First-principles data

neodymium hexaboride (Pm-3m) by r²SCAN => width of the clear window above the lowest plasmon 0.27 eV, width of the hyperbolic range of photon energy 0.00 eV, chroma C* 30, lightness L* 41, redness a* 13, yellowness b* -27
La3SnTe2 (C2/c) by r²SCAN => width of the clear window above the lowest plasmon 0.00 eV, width of the hyperbolic range of photon energy 0.00 eV, chroma C* 6, lightness L* 66, redness a* -1, yellowness b* 5
Nd5Se7 (C2/m) by r²SCAN => width of the clear window above the lowest plasmon 0.21 eV, width of the hyperbolic range of photon energy 0.63 eV, chroma C* 10, lightness L* 53, redness a* 0.00, yellowness b* -10
Y4P3S (R-3m) by r2SCAN+rVV10 => width of the clear window above the lowest plasmon 0.37 eV, width of the hyperbolic range of photon energy 0.00 eV, chroma C* 7, lightness L* 60, redness a* -1, yellowness b* -6
Sr4InO5 (I4) by r2SCAN+rVV10 => width of the clear window above the lowest plasmon 1.55 eV, width of the hyperbolic range of photon energy 1.12 eV, chroma C* 7, lightness L* 42, redness a* 0.00, yellowness b* -7
KTa3S6 (P-62m) by r²SCAN => width of the clear window above the lowest plasmon 1.35 eV, width of the hyperbolic range of photon energy 0.74 eV, chroma C* 9, lightness L* 54.1, redness a* 2, yellowness b* -9
La2SnO2 (I4/mmm) by r²SCAN => width of the clear window above the lowest plasmon 0.66 eV, width of the hyperbolic range of photon energy 1.64 eV, chroma C* 34, lightness L* 46, redness a* 25, yellowness b* -24
Ba2ScO4 (I4/mmm) by r²SCAN => width of the clear window above the lowest plasmon 3.36 eV, width of the hyperbolic range of photon energy 0.43 eV, chroma C* 36, lightness L* 35, redness a* 35, yellowness b* 10
MgZr2N3 (Pnma) by r²SCAN => width of the clear window above the lowest plasmon 0.82 eV, width of the hyperbolic range of photon energy 0.00 eV, chroma C* 39, lightness L* 47, redness a* 39, yellowness b* 0.0
LiNd2S3 (C2/m) by r²SCAN => width of the clear window above the lowest plasmon 0.00 eV, width of the hyperbolic range of photon energy 0.00 eV, chroma C* 18, lightness L* 34, redness a* -2, yellowness b* -18
orthorhombic perovskite SrRhO3 by r²SCAN => width of the clear window above the lowest plasmon 0.00 eV, width of the hyperbolic range of photon energy 0.00 eV, chroma C* 9, lightness L* 71, redness a* 1, yellowness b* 9
Sr3Ta4O12 (Im-3m) by r²SCAN => width of the clear window above the lowest plasmon 2.92 eV, width of the hyperbolic range of photon energy 0.00 eV, chroma C* 53, lightness L* 23, redness a* 53, yellowness b* -3